First-principles data

When unstrained ZnSe (zincblende, F-43m) is measured, the band gap is 2.7 eV (298 K). Within HSE06@PBE, ZnSe [P63mc] (on the lattice of ZnS) is found to have a calculated direct band gap of 2.925 eV.